Computed values

* FeCoPdCu in Pmmm, -3% biaxial strain parallel to (001): PET-OMat-S (machine-learned potential) volume 12 Å³/atom
* La3Al3N2O6 in Cm, -1.2% strain applied along the [001] axis: PBEsol longest distance from Al to its first shell of neighbours 1.914 Å, mean transverse strain 0.362 %